Q: What does PET-OMat-S (machine-learned potential) give for Ge substituting for Ga in Ti3GaC [R-3m] (1/7 substitution)?
A: The substitution energy is 0.05 eV.

Task: estimate the SevenNet-0 (machine-learned potential) result for ordered MgSn0.5Ge0.5O3 [C2/m].
Answer: enthalpy of formation -2.01 eV per atom

Task: estimate the PBEsol result for the (11-20) surface plane of CoNiCu2 [R-3m] (6.2 Å thick film).
Answer: E_surf 2.36 J m⁻²

Q: What does PBEsol give for the (110) surface plane of Ti4FePd3 [P4/mmm] (10.0 Å thick film)?
A: The theoretical E_g is 0.00 eV.

Task: estimate the PBEsol result for a neutral Al vacancy (next to 6 Ni) in HfNiAuAl [P-3m1] (32-atom host supercell).
Answer: density of states N(E) averaged over approximately E_F ± 0.4 eV 0.492 states/eV per atom

Q: What does MGGAC give for Cr2TeO6 [P42/mnm]?
A: The largest atomic spin magnetic moment is 2.859 μ_B.
Experimentally, it has an ordered moment of 2.45 μB (for Cr, 4.2 K).

Task: estimate the TM result for ordered Zr0.75Ti1.25Si [Pm] (remark: doubtful: it includes the strain energy of another functional's geometry).
Answer: enthalpy of formation -0.79 eV per atom

Q: What does r2SCAN give for a thin film exposing the (001) face of ScNiAl2 (with a thickness of about 13 Å)?
A: The WF is 4.04 eV.